Computed values

CAM-B3LYP run on Y3BiC6N12 (space group R3) (remark: doubtful: it includes the strain energy of another functional's geometry) finished: energy of mixing from Y2C3N6 and Bi2C3N6 in the R-3c structure = -0.262 meV/atom